formula, space group, method, result
SrLaAg2P2, P-3m1, DFT-HSE06, lowest ω_opt(Γ) (< 0 if imaginary) 86.14 cm⁻¹
MgZn2O3, P-4m2, DFT-PBEsol, lowest ω_opt(Γ) (< 0 if imaginary) 78.63 cm⁻¹; direction-averaged lattice contribution to the thermal conductivity at 300 K 27.48 W m-1 K-1; κL perpendicular to c at 300 K 31.59 W m-1 K-1; κL along the c axis at 300 K 19.24 W m-1 K-1; average κL at 300 K (isotopically pure) 29.32 W m-1 K-1